crystal & symmetry & case & method & remark & result & expt. \\
\hline
PbEr2C & P63/mmc & - & DFT-r2SCAN & - & elongation of the crystal's equilibrium form 1.45; equilibrium crystal shape (ECS) flatness 1; percentage area of the main crystallographic form in the equilibrium habit 42 %; weighted surface energy of the Wulff shape 1.19 J/m²; formation energy of a 5 nm nanoparticle -0.493 eV per atom; degree of sphericity of the equilibrium crystal habit 0.92 & - \\
PdLi2Sb & F-43m & (331) facet & r2SCAN+rVV10 & - & surface energy per unit area 0.91 J/m² & - \\
Al4GaFe7 & P4/mmm & - & DFT-r2SCAN & - & E_form -0.12 eV per atom & - \\
Cu2FeO4 & Imma & - & r2SCAN+U & - & modulus of elasticity in shear 65 GPa; E-modulus 173 GPa & - \\
ZnCd2Te2Se & Cmc21 & - & a fit to the RPA's screening (on r2SCAN's bands) & - & inverse screening radius 1.16 Å⁻¹ & - \\
Li10SiP2S12 & P42mc & - & DFT-r2SCAN & - & electron effective mass m* 0.59 m_0 & - \\
TiTa8W2 & C2/m & - & DFT-PBEsol & - & surface energy γ of the lowest-energy face in its most stable termination 2.35 J/m²; WF of the most easily formed facet in its most stable termination 4.36 eV & - \\
W2Al & P42/mnm & (100) surface & DFT-r2SCAN & - & workfunction 4.66 eV & - \\
W3Si4 & I4/mmm & (110) facet & r2SCAN+rVV10 & - & workfunction 4.49 eV & - \\
MgSi2O5 & P-1 & - & r2SCAN+rVV10 & - & V/N 9.1 Å³ per atom & - \\
Zn2SnO4 & R-3 & - & the study of doping limits (r2SCAN, against HSE06's band edges) & - & n-type Fermi-level limit below E_C -0.07 eV; p-type pinning energy relative to the VBM 1.49 eV & - \\
CoZr2P & P21/m & - & DFT-PBEsol & - & E_form -1.03 eV per atom & - \\
Cu3PdLa2 & Fmmm & (110) facet & DFT-r2SCAN & - & workfunction 2.79 eV & - \\
C4O2N10 & P212121 & - & r2SCAN+rVV10 & - & magnetic moment 0.00 μB per atom & - \\
SnCo & P6/mmm & - & DFT-PBEsol & - & magnetic moment 0.00 μB per atom & - \\
MnFeB & Fmmm & - & revTPSS & - & theoretical density 7.70 g/cc; total density of states (TDOS) at E_F 0.83 per eV per atom & - \\
aluminate sodalite Al6Ca4O12S & - & (110) facet & DFT-r2SCAN & - & E_vac − E_VBM 4.10 eV & - \\
Mo6SrTe6 & P-6 & - & r2SCAN+rVV10 & - & theoretical density 6.96 g/cc; decomposition energy ΔE_d (compound minus competing phases) -20 meV atom⁻¹; atomization energy per atom 4.61 eV per atom; total density of states (TDOS) at E_F 0.15 per eV per atom & - \\
IrY3O & Cmcm & interstitial N atom (N_i) & DFT-r2SCAN & with one O atom pushed out of its site, with the framework broken & binding energy for single-N insertion 2.80 eV & - \\
NiAs-type PtSn & P63/mmc & (20-21) surface & DFT-r2SCAN & - & workfunction 4.57 eV & - \\
Sn8GeS8C7N8F8 & Cm & - & HSE06+D3 & - & calculated band gap 2.62 eV & - \\
SrSeO3 & P21/m & - & r2SCAN+U ΔSCF, scaled to measurement & - & estimated energy of the first Ce³⁺ 4f–5d absorption band 3.94 eV & - \\
Ti9MgSc8B36 & R-3m & - & DFT-r2SCAN & - & V/N 9.2 Å³ per atom & - \\
Ba3SbBO3 & P63/mmc & - & r2SCAN+rVV10 & - & theoretical density 5.04 g/cc; decomposition energy ΔE_d (compound minus competing phases) -47 meV atom⁻¹; atomization energy per atom 5.61 eV per atom & - \\
ordered Rb0.25Na0.75Li3SiO4 & I4/m & - & DFT-r2SCAN & - & theoretical density 2.72 g/cc; decomposition energy ΔE_d (compound minus competing phases) -2 meV atom⁻¹; atomization energy per atom 4.93 eV per atom & - \\
InSc3S & Pnma & (101) facet & RPBE & - & DFT (RPBE) adsorption energy for H* -1.16 eV & - \\
ordered BaHf0.5Ti0.5O3 & P4mm & - & DD-r2SCANH with spin-orbit coupling & - & calculated band gap 4.77 eV & BaHf0.5Ti0.5O3 (alloy, amorphous): optical gap 4.6 eV (film, direct allowed transition fit, spectroscopic ellipsometry) \\
CsCl-type CoTi & - & - & OFR2 & - & largest local moment 1.15 μ_B; magnetization 0.39 T; absolute DOS spin polarization at E_F 67 %; lowest energy among non-FM spin configurations, referenced to FM 48 meV per magnetic atom & - \\
PbTl2SiTe4 & I-42m & - & r2SCAN+rVV10 & - & V/N 33.1 Å³ per atom & - \\
Ti4MoC5 & P63/mmc & (10-12) surface & DFT-r2SCAN & - & surface energy per unit area 3.10 J/m² & - \\
PtAs & P63/mmc & (11-20) facet & DFT-r2SCAN & - & workfunction 4.98 eV & - \\
ZnCu2SiSe2S2 & C2 & - & DFT-r2SCAN & - & calculated band gap 1.59 eV & - \\